First-principles data

a free-standing (112) film of 8 cation layers cut from tetragonal (P42/nmc) HfO2, indexed on a 3.6 × 3.6 × 5.2 Å cell, with 1 × (O replaced by 2 F) on each face per 36 Å² cell; HSE06 on r2SCAN+rVV10 geometries (remark: this method missed its lab check; it may have no barrier to the lower form; only metastable; the k-mesh can miss a band edge); IE from the bulk valence band edge (two-face mean) 9.93 eV
unsupported 12-cation-layer ZrO₂ (-101) slab cleaved from the monoclinic P21/c phase, nothing adsorbed on either face; r2SCAN+rVV10 (remark: not checked against measurements; the k-mesh can miss a band edge); ionisation energy (mean of both faces) 6.61 eV; E_vac − E_CBM averaged over both faces 2.38 eV; calculated band gap (counting any surface states) 4.23 eV
unsupported 12-cation-layer (001) slab cleaved from ferroelectric o-Hf₀.₅Zr₀.₅O₂ (Pca21), polar axis along c, alternating Hf and Zr planes, 2 H₂O adsorbed on each surface and 1 H⁺ transferred from the positive to the negative surface per 26 Å² cell; one-shot HSE06 on r2SCAN+rVV10 orbitals and geometries (remark: not checked against measurements; sensitive to the arrangement of H; the k-mesh can miss a band edge); ionization energy at the positive polar face 6.77 eV; IE of the P⁻ face 5.75 eV; EA (positive polar face) 1.50 eV; electron affinity (EA) on the face with negative polarisation charge 0.48 eV; calculated band gap (counting any surface states) 5.27 eV